First-principles data

Calculations on a surface Zn atom (bonded to 3 O, and to N of the adsorbate; 1.3 Å below the adsorbate-free surface's top heavy atom) beside reacted trisilylamine (split into H8NSi3 (on O and Zn) and H (on Zn)) on hydroxylated wurtzite ZnO(0001), with 5.6 bridging OH per nm² (coverage 0.92 per nm²) with HSE06 ΔSCF on r²SCAN+rVV10 geometries (remark: its lab check passed, but had no case like this; the slab has an unscreened polarization field; the slab's own field lowers the top's lines by roughly 0.2 eV against the substrate's; its calibration, in a metal, may not carry over; other products may be lower) yield a Zn 2p3/2 BE (vs. E_vac of the adsorbate-free surface, one-point calibration to experiment) of 1024.49 eV.